Simulation summary

CuAl₂Ga₃O₈ in No. 160 / DFT-LDA (remark: doubtful: it includes the strain energy of another functional's geometry) / energy of mixing from CuGa5O8 and CuAl5O8 in the F-43m structure: 39.02 meV/atom